Calculated properties

Task: estimate the G0W0@ωB97X-D3(BJ)//ωB97X-D3(BJ) result for gaseous AsCl2(NHtBu) (name: (tert-butylamino)dichloroarsine).
Answer: binding energy of occupied level 7 (counted from the highest, with levels of like energy grouped) 12.6 eV, binding energy of occupied level 8 (counted from the highest, with levels of like energy grouped) 12.9 eV, binding energy of occupied level 9 (counted from the highest, with levels of like energy grouped) 13.5 eV, binding energy of occupied level 10 (counted from the highest, with levels of like energy grouped) 13.9 eV, binding energy of occupied level 11 (counted from the highest, with levels of like energy grouped) 13.9 eV and binding energy of occupied level 12 (counted from the highest, with levels of like energy grouped) 14.3 eV

Q: What does harmonic transition-state theory on RPBE//rev-vdW-DF2 give for the reaction Ti(CH3NCH2)(N(CH3)2)3* → Ti(N(CH3)2)3* + CH3NCH2* on Si/Ti-terminated C54-TiSi2(131) (axes a < b < c)?
A: The log10 of the forward rate constant in s⁻¹ (200 °C) is 10.1, the log10 of the forward rate constant in s⁻¹ (300 °C) is 10.6, the log10 of the forward rate constant in s⁻¹ (400 °C) is 10.9 and the log10 of the backward rate constant in s⁻¹ (300 °C, per site at unit coverages) is -4.2.

Q: What does r2SCAN+rVV10 give for the band of the antisymmetric Mo-N stretch of NH bonded to two Mo and N (mixed with the skeletal bend at NH bonded to two Mo and N; one mode per cell) at the reacting site after the step N2H4 → NHNH2* + H* (N2H4 dissociates at a bond to H) on Mo(110) with 0.5 ML O in threefold hollows, (2×1) (cell area 1.1 nm²) (remark: not checked against measurements; the product may have lower forms)?
A: The infrared intensity (per cell, field normal to the surface) is 0.0 km/mol.

Q: What does rev-vdW-DF2 give for NHNH on the (100) surface of iridium (remark: this method missed its lab check on binding energies)?
A: The harmonic free energy of adsorption at 10 Pa (200 °C) is -1.87 eV, the harmonic free energy of adsorption at 10 Pa (300 °C) is -1.60 eV and the harmonic free energy of adsorption at 10 Pa (400 °C) is -1.32 eV.

Task: estimate the LAK on r2SCAN geometries result for a Ga atom (neighbours O at 1.85, 1.87, 1.89, 1.97 and 2.12 Å; nearest metal Ga at 3.00 Å; 4.21 Å from the defect) at an O vacancy with one H 2.1 Å away (charge 0; as H on metal; the missing O was bonded to 2 Ga; the metals nearest to the vacant site are Ga at 1.2 Å, Ga at 2.2 Å, Ga at 3.2 Å, Ga at 3.5 Å and Ga at 3.5 Å) in Ga2O3 (amorphous) (remark: a learned potential made the glass; this form is never the stable one in HSE06).
Answer: net s spin on the atom (in its PAW sphere) 0.001 electrons, net p spin on the atom (in its PAW sphere) 0.001 electrons and net d spin on the atom (in its PAW sphere) 0.001 electrons

Task: estimate the r2SCAN+rVV10 result for the reaction B-O + HCl → B-Cl + H-O of one molecule with one B-O bond in borosilicate glass (Si30B8O72 model, Si:B = 15:4) (a single B–O bond of 1.37 Å picked for a low-lying TS, where the attacked B has 3 O neighbours and the leaving O has 1 B and 1 Si, inclined at 130° to the bond, with the molecule nearby before it reacts) (remark: the glass is a bond-switching model).
Answer: Bader charge of the attacked B 2.44 e, Bader charge of the leaving O -1.63 e, Bader charge of the molecule's Cl -0.35 e and Bader charge of the transferred H 0.34 e

Q: What does DD-PBE0 on HSE06 geometries give for Nb on Ga's site in wurtzite GaN (space group P63mc) (charge +1, spin 1/2, about C1 symmetry, nucleus: Ga with 4 N at 1.93 to 1.98 Å, 3.16 Å from the atom with the most spin)?
A: The quadrupole coupling eQVzz/h of ⁶⁹Ga is 15.5 MHz and the net spin on the atom (in its Voronoi cell) is 0.008 electrons.

Task: estimate the ωB97M-V/SMD//B3LYP-D4 result for the second intermediate in the aqueous cleavage of the Si-H bond of SiH(GeH3)2-H (a cluster model of SiGe) by water (helped by NH3) (3 further explicit waters, etchant at 1 mol/L, associative path; at this point: with the bond broken and a new group on the center).
Answer: intrinsic atomic orbital charge on the central Si 0.76 e, intrinsic atomic orbital charge on the leaving H -0.56 e and Si-O Wiberg bond order (new bond) 0.76

Q: What does optB86b-vdW on r2SCAN geometries give for Rh migration by the vacancy mechanism in NiSi2 (space group Fm-3m) (on Ni's site, paired with a vacancy of Ni) (remark: the same calculation in r2SCAN missed its lab check; an upper bound)?
A: The activation energy of diffusion at a fixed vacancy concentration is 3.68 eV.

Task: estimate the LAK on r2SCAN geometries result for AlAs (F-43m) with Te on 6.25% of the As sites (1.4×10²¹ cm⁻³) (periodic array of neutral dopants, at the undoped r2SCAN lattice, no spin-orbit coupling) (remark: the same calculation in HSE06 missed its lab check).
Answer: optical effective mass (undoped host with as many electrons in rigid bands) 0.461 m_e and unscreened plasma energy (undoped host with as many electrons in rigid bands) 2.02 eV

Q: What does RPBE on r2SCAN geometries give for Ag on Mo's site in MoP (space group P-6m2) (rich limits set by the pure elements or spontaneous vacancies, ignoring other compounds) (remark: not checked against measurements)?
A: The solution energy (Mo-rich, Ag from bulk Ag) is 3.20 eV and the solution energy (P-rich, Ag from bulk Ag) is 1.94 eV.

Q: What does LAK on r2SCAN geometries give for a Ga atom (bonded to 4 O; 3.70 Å from the defect) at an O vacancy with one H 4.8 Å away (charge -1; as H on metal; the missing O was bonded to 1 In and 2 Zn; the metals nearest to the vacant site are In at 1.4 Å, Zn at 2.0 Å, Zn at 2.5 Å, Zn at 3.1 Å and Zn at 3.3 Å) in amorphous In-Ga-Zn oxide (In:Ga:Zn = 1:1:2) (remark: such values missed their lab check; a learned potential made the glass; metals trap two of the electrons, and in HSE06 such forms are almost never as stable as charge +1)?
A: The quadrupole coupling C_Q of ⁷¹Ga is 31.5 MHz.